Computed values

LaFe₂Si(112̄0) surface (R3̄m) (6.1 Å thin film) was studied in hybrid DFT (HSE06), where its WF equals 3.67 eV.

Within DFT (r2SCAN), the (001) surface of BaRh4Sn6 (I-42m) (14.4 Å film) is found to have a WF of 4.20 eV.

Within DFT-PBEsol, a (110) film of NbPdZn₂ (thickness ≈ 8 Å, indices referred to the ordered cell, Ta substituted for the outermost Nb) is found to have a WF of 4.51 eV.

Within DFT-PBEsol, the (010) surface of Ta3W2Mo (Cmmm) (20.3 Å film) is found to have a WF of 4.76 eV.

Within DFT-PBEsol, I on the Se site (I_Se) in a sheet of ordered SnS₁.₅Se₀.₅ (1 out of 6) (remark: doubtful) is found to have a WF of 5.07 eV.

Within DFT-PBEsol, Br on the Te site (Br_Te) in a sheet of TaWS₃Te (1 out of 6) (remark: doubtful) is found to have a WF of 5.65 eV.

ZnAl(110) surface (P4/mmm) (9.9 Å thin film) was studied in SOGGA, where its WF equals 4.46 eV.

A (100) film of V₆Mo (roughly 9 Å in thickness, a {332} face of the cubic parent, outermost vanadium substituted with niobium) was studied in hybrid DFT (HSE06), where its WF equals 3.63 eV.

Within BEEF-vdW, a (110) film of NbNi₂Sn (thickness ~11 Å, Al replacing the outermost Sn atoms) is found to have a WF of 4.60 eV.

Within DFT (r2SCAN), the (001) surface of ZrVGe (I4/mmm) (21.6 Å film) is found to have a WF of 2.92 eV.

NbRhPtCu(100) surface (I4̄m2) (7.8 Å thin film) was studied in hybrid DFT (HSE06), where its WF equals 4.49 eV.

Within DFT-PBEsol, a (110) film of MgNi₂Ga (slab thickness of about 8 Å) is found to have a WF of 4.28 eV.

NbPd₈(100) surface (I4/mmm) (8.2 Å thin film) was studied in DFT (r2SCAN), where its WF equals 4.71 eV.

Within PBEsol+SOC, a (101) film of molybdenum disilicide (MoSi₂) (thickness ~12 Å, Al replacing the outermost Si atoms) is found to have a WF of 4.40 eV.

Within optB86b-vdW, the (101) surface of Ca2ScPd3 (P4/mmm) (9.6 Å film) is found to have a WF of 3.46 eV.

The (10-10) surface of Pt2Si3 (P63/mmc) (13.5 Å film) was studied in SG4, where its WF equals 4.86 eV.

Within DFT-PBEsol, Ca₄Ag₂Ga(101̄1) surface (R3̄m) (13.1 Å thin film) is found to have a WF of 2.75 eV.

TaPd₈(100) surface (I4/mmm) (4.1 Å thin film) was studied in DFT-PBEsol, where its WF equals 4.80 eV.

TaMo(100) surface (C2/m) (15.9 Å thin film) was studied in DFT (r2SCAN), where its WF equals 3.90 eV.

The (010) surface of Ba4TeI4 (C2/m) (7.3 Å film) was studied in hybrid DFT (HSE06), where its WF equals 2.01 eV.

Within DFT (r2SCAN), a (101) film of Hf₃Ru₂Pd (roughly 12 Å in thickness, a {310} face of the cubic parent, outermost ruthenium substituted with cobalt) (remark: doubtful) is found to have a WF of 4.01 eV.

PtNi₃Cu₂Al₄(112̄0) surface (P3m1) (8.0 Å thin film) was studied in DFT (LDA), where its WF equals 4.69 eV.

Within DFT-PBEsol, Nb on the Sn site (Nb_Sn) (next to 4 S and 2 Te) in a sheet of ordered SnS₁.₅Te₀.₅ (1 out of 12) is found to have a WF of 5.31 eV.

Pt₂Ni₅Ga₂(100) surface (C2/m) (10.5 Å thin film) was studied in DFT (r2SCAN), where its WF equals 4.53 eV.

MgGa₃(111) surface (Pm3̄m) (9.5 Å thin film) was studied in hybrid DFT (HSE06), where its WF equals 3.87 eV.

Ag₄CuIn(110) surface (P4/mmm) (4.2 Å thin film) was studied in hybrid DFT (HSE06), where its WF equals 4.28 eV.

Within DFT (r2SCAN), Pt₄Sn(100) surface (I4/m) (9.4 Å thin film) is found to have a WF of 5.07 eV.

Within hybrid DFT (HSE06), the (100) surface of TiPt7 (I4/mmm) (9.7 Å film) is found to have a WF of 5.23 eV.

Within DFT-PBEsol, YNi₂Ga(101̄0) surface (R3̄m) (11.8 Å thin film) is found to have a WF of 3.74 eV.

Within DFT (r2SCAN), BaRu₂Ge₂(100) surface (Fddd) (9.5 Å thin film) is found to have a WF of 3.77 eV.

Within AM05, the neutral Zn vacancy (V_Zn) (site 1 of 2) in a sheet of Zn₂In₂S₅ (supercell size: 36 atoms) (remark: doubtful) is found to have a WF of 6.17 eV.

RuAsTe(001) surface (P2₁/c) (8.8 Å thin film) was studied in rSCAN, where its WF equals 4.68 eV.